## WIr [P4/mmm], (110) surface, 9.7 Å film
GAM results
density of states within about 0.2 eV of the Fermi level: 0.847 states/eV per atom

## Pb4SSeTe2 [Pm], neutral S-on-Se antisite, 32-atom cell, from the pure elements
vdW-DF2 results
remark: doubtful: it includes the strain energy of another functional's geometry
defect formation energy: -0.3 eV